AgInTe2 [R3m], -2.4% biaxial strain in the (11-20) plane / PBEsol / density of states within about 0.2 eV of the Fermi energy 0.453 states/eV per atom / avg. Fermi velocity vF 6.300 10⁵ m/s / strain energy 4.995 meV atom⁻¹ / average in-plane stress (σxx + σyy)/2 (tensile > 0) -1.416 GPa
Ag [R-3m], at 2 GPa / PBEsol / density of states within about 0.2 eV of the Fermi energy 0.273 states/eV per atom / avg. Fermi velocity vF 12.97 10⁵ m/s
Co3 Fe4 Rh1 [#123], at 9 GPa / PBE / density of states within about 0.2 eV of the Fermi energy 0.756 states/eV per atom / spin polarisation in the vicinity of the Fermi level -60.44 % / maximum site-projected spin moment 2.812 Bohr magnetons
L12 ScPd3 [Pm-3m] / LDA / density of states within about 0.2 eV of the Fermi energy 0.662 states/eV per atom / avg. Fermi velocity vF 3.617 10⁵ m/s
B1 hafnium mononitride, +1.5% biaxial strain in the (001) plane / LDA / density of states within about 0.2 eV of the Fermi energy 0.296 states/eV per atom / avg. Fermi velocity vF 11.01 10⁵ m/s / strain energy 11.21 meV atom⁻¹ / average in-plane stress (σxx + σyy)/2 (tensile > 0) 10.31 GPa
Mo1 Nb1 Si6 W1 [#44] / PBE / density of states within about 0.2 eV of the Fermi energy 0.257 states/eV per atom
B2 ruthenium aluminide / revTPSS / density of states within about 0.2 eV of the Fermi energy 0.783 states/eV per atom / avg. Fermi velocity vF 5.616 10⁵ m/s
Al1 Co1 Ru1 Sn1 [#99], on the lattice of RuCoGaAl / optB88-vdW / density of states within about 0.2 eV of the Fermi energy 0.419 states/eV per atom / avg. Fermi velocity vF 3.496 10⁵ m/s / maximum site-projected spin moment 0.000 Bohr magnetons
zinc-blende niobium mononitride / PBE / density of states within about 0.2 eV of the Fermi energy 0.684 states/eV per atom / avg. Fermi velocity vF 3.717 10⁵ m/s
O6 Pb2 Ru1 Ta1 [#25] / PBE / density of states within about 0.2 eV of the Fermi energy 0.271 states/eV per atom / spin polarisation in the vicinity of the Fermi level -55.34 % / maximum site-projected spin moment 0.568 Bohr magnetons
ordered Cs0.75Rb0.25 [#225], +2% biaxial strain in the (111) plane / r2SCAN / density of states within about 0.2 eV of the Fermi energy 0.993 states/eV per atom / avg. Fermi velocity vF 4.766 10⁵ m/s
cubic scandium mononitride / PBE / density of states within about 0.2 eV of the Fermi energy 0.025 states/eV per atom
lanthanum hexaboride (LaB6) [#221], on the lattice of CaB6 / PBE / density of states within about 0.2 eV of the Fermi energy 0.132 states/eV per atom / Hill shear modulus 131.2 GPa / Hill-averaged Young's modulus 315.8 GPa / C11 478.1 GPa / C12 27.06 GPa / C44 89.83 GPa [measured: unstrained LaB6 (CaB6 type, Pm-3m): Young's modulus 479 GPa; unstrained LaB6 (Pm-3m): C11 474 GPa (single crystal, 200 K, ultrasonic), C12 18 GPa (single crystal, 200 K, ultrasonic), C44 90.1 GPa (single crystal, 300 K, sound velocity)]
FeCoAs2 [Pmn21], +1.2% biaxial strain in the (001) plane / PBE (remark: doubtful) / density of states within about 0.2 eV of the Fermi energy 0.366 states/eV per atom
KAgVF6 [F-43m], on the lattice of KNaVF6 / PBEsol / density of states within about 0.2 eV of the Fermi energy 0.843 states/eV per atom / spin polarisation in the vicinity of the Fermi level 100 % / maximum site-projected spin moment 0.966 Bohr magnetons
TiCoAl4 [R-3m] / PBE / density of states within about 0.2 eV of the Fermi energy 0.808 states/eV per atom